{"formula": "Ca3Co4Ga2", "sg": "C2/m", "xc": "r²SCAN", "heat of formation [eV/atom]": -0.1}
{"formula": "Sr2Cu12Zn5", "sg": "R-3m", "xc": "r²SCAN", "heat of formation [eV/atom]": -0.1}
{"formula": "C8H12O4", "sg": "P-1", "xc": "r2SCAN+rVV10", "heat of formation [eV/atom]": -0.4}
{"formula": "RaB2O4", "sg": "Pbcn", "xc": "r²SCAN", "heat of formation [eV/atom]": -2.8}
{"formula": "MnCo2", "sg": "P-3m1", "xc": "r²SCAN", "heat of formation [eV/atom]": 0.0}
{"formula": "Ba3Pd3Zn8", "sg": "Immm", "xc": "r²SCAN", "heat of formation [eV/atom]": -0.4}
{"formula": "Mg2In2S5", "sg": "R3m", "xc": "r2SCAN+rVV10", "heat of formation [eV/atom]": -1.1}
{"formula": "FeRh9Ga2", "sg": "P4/mmm", "xc": "r²SCAN", "heat of formation [eV/atom]": -0.2}